- La15YMg4 [P4/mmm]: r2SCAN V/N 34.8 A^3/atom
- tetragonal Ga<sub>2</sub>SrSi<sub>2</sub> [I4/mmm, No. 139]: r2SCAN V/N 20.4 A^3/atom
- orthorhombic Ru<sub>2</sub>CoLa<sub>2</sub> [Immm, No. 71]: r2SCAN V/N 21.1 A^3/atom
- monoclinic Y<sub>6</sub>P<sub>2</sub>Se<sub>3</sub>S [C2/m, No. 12]: r2SCAN V/N 23.2 A^3/atom
- tetragonal Al<sub>3</sub>CuSc<sub>4</sub> [P4/mmm, No. 123]: r2SCAN V/N 18.8 A^3/atom
- monoclinic MgBr<sub>2</sub>·9H<sub>2</sub>O [C2/c, No. 15]: r2SCAN+rVV10 V/N 9.7 A^3/atom
- trigonal ThPbI<sub>6</sub> [P-31c, No. 163]: r2SCAN+rVV10 V/N 44.4 A^3/atom
- monoclinic Pd<sub>3</sub>TlK<sub>3</sub>O<sub>8</sub> [C2/m, No. 12]: r2SCAN V/N 14.9 A^3/atom
- orthorhombic AlPd<sub>4</sub>Ac [Cmmm, No. 65]: r2SCAN V/N 18.8 A^3/atom
- rhombohedral ordered Ba<sub>0.5</sub>Sr<sub>0.5</sub>Cl<sub>2</sub> [R-3m, No. 166]: r2SCAN+rVV10 V/N 30.1 A^3/atom
- tetragonal Bi<sub>3</sub>In<sub>12</sub>Mg [P4/mmm, No. 123]: r2SCAN V/N 27.4 A^3/atom
- Mg2Ag12Ga7 [P-3]: r2SCAN V/N 17.1 A^3/atom